First-principles data

Compound & Symmetry & System & Method & Remark & VBM depth below vacuum [eV] & measured \\
\hline
thortveitite-type indium germanate(110) surface & No. 12 & 15.7 Å film & HSE06@PBE & - & 8.8 & - \\
HZO (HfZrO$_4$) & No. 7 & (010) surface plane, 5.2 Å film & DFT (PBE) & doubtful: the cells may differ in a second way, such as a distortion that only some of them made, so their differences needn't come from the stated change & 7.5 & - \\
WMoO$_6$ & No. 6 & freestanding sheet, 1 layer & rev-vdW-DF2 & doubtful & 9.0 & - \\
Ge$_2$BiSbTe$_5$(010) surface & No. 8 & 9.3 Å film & DFT (PBE) & - & 4.6 & - \\
Mo$_4$Te$_5$Se$_3$ & - & freestanding sheet & DFT (PBEsol) & doubtful & 5.1 & - \\
Sn$_2$Ge$_2$SSe$_3$ & No. 6 & freestanding sheet, 2 layers & HSE06@PBE & doubtful & 5.0 & - \\
w-boron nitride(11$\bar{2}$0) surface & - & 5.1 Å film & revPBE & - & 6.4 & - \\
R-niobia(100) surface & No. 12 & 12.9 Å film & revPBE & - & 5.5 & Nb2O5 (phase not stated): ionisation energy = 7.79 eV \\